r²SCAN+rVV10 gives the reaction Si-O + NH3 → Si-NH2 + H-O of one molecule with one Si-O bond in Zn2SiO4 glass (for cleavage of one typical Si–O bond of length 1.64 Å, Si center bound to 4 O, departing O bound to 1 Si and 2 Zn, angles at O of 121° and 125° to the bond) (remark: a learned potential made the glass; other bonds change too; the highest of 2 saddles; rough, as the saddle's unstable mode wasn't resolved; a higher saddle may lie on the way) a zero-point correction to the transition-state energy (relative to the free gas and the empty glass) of 0.07 eV. rev-vdW-DF2 gives atomic H on the N-terminated ε-TaN(10-11) surface (1.2 H/nm², most stable site) a vibrational frequency of H in the fixed host (lowest of three modes) of 618 cm⁻¹, a vibrational frequency of H in the fixed host (middle of three modes) of 1224 cm⁻¹ and a vibrational frequency of H in the fixed host (highest of three modes) of 1355 cm⁻¹. DFT-r2SCAN predicts that an O atom (bonded to 1 In and 2 Ga; 3.39 Å from the defect) at an O vacancy (charge +2; the missing O was bonded to 3 In and 1 Ga; nearest metals In at 2.0 Å, In at 2.2 Å, Ga at 2.4 Å, In at 2.8 Å and Zn at 3.6 Å) in amorphous InGaZnO4 of low density (4.75 g/cm³) (remark: such values missed their lab check; a learned potential made the glass; includes a lasting rearrangement of the glass) has a quadrupole coupling C_Q of ¹⁷O of 5.09 MHz and a field-gradient asymmetry η of 0.49. PW6B95-D3(BJ)//ωB97X-D3(BJ) gives the gas-phase protonolysis Al(CH3CH(CH3)O)(CH3)2 + CH3CH2OH → Al(CH3CH(CH3)O)(CH3CH2O)(CH3) + CH4 a reaction enthalpy at 298 K of -143.6 kJ/mol.